Compound, Symmetry, Functional, R(450 nm) [%], R(550 nm) [%], R(633 nm) [%], R(650 nm) [%]
Ir5Y6, Immm, r2SCAN meta-GGA, 38, 44, 57, 60
CaMgCu2Si2, P-3m1, r2SCAN meta-GGA, 45, 39, 31, 34
Ir2MgSi, P4/mmm, r2SCAN meta-GGA, 42, 47, 48, 48
AlPd3Li, Cmcm, r2SCAN meta-GGA, 51, 56, 65, 66
GaTaHf, Ima2, r2SCAN meta-GGA, 51, 48, 51, 51
Sn5AsSe4, I4/m, r2SCAN+rVV10, 67, 67, 63, 61
Ir7Hf4Ge6, Im-3m, r2SCAN meta-GGA, 54, 48, 47, 47
GaTi7N2, Fm-3m, r2SCAN meta-GGA, 51, 52, 50, 52
Au6GeBi2, P-3m1, r2SCAN meta-GGA, 66, 64, 66, 65
NiLa6Ge2, P-62m, r2SCAN meta-GGA, 55, 53, 55, 55
Ir3YSi2, Imma, r2SCAN meta-GGA, 50, 50, 45, 44
GaIrRhV, I-4m2, r2SCAN meta-GGA, 62, 58, 55, 55
MgCu2K2Se4, C2/m, r2SCAN meta-GGA, 13, 12, 8, 6
AgY2Sr, P4mm, r2SCAN meta-GGA, 54, 53, 52, 52
Ga2Zr8C3N3, P-3m1, r2SCAN meta-GGA, 46, 55, 58, 58
NbHf4C4, I4/m, r2SCAN meta-GGA, 39, 45, 48, 47
GaCuPd2, P4/mmm, r2SCAN meta-GGA, 55, 61, 62, 63
Sc4InC2Sb, P-6m2, r2SCAN meta-GGA, 41, 48, 53, 54
La3Rh9Sn3Si2, P-62m, r2SCAN meta-GGA, 45, 50, 52, 53
RuMgSi, Fmmm, r2SCAN meta-GGA, 40, 34, 35, 35
Zr2V3Ru, R-3m, r2SCAN meta-GGA, 60, 62, 67, 67
Au2AcRbSb2, P-3m1, r2SCAN+rVV10, 39, 34, 45, 46
ZrInCuTeSe2, Cmcm, r2SCAN+rVV10, 42, 43, 48, 48
Au4Y3La, R-3m, r2SCAN meta-GGA, 48, 46, 53, 54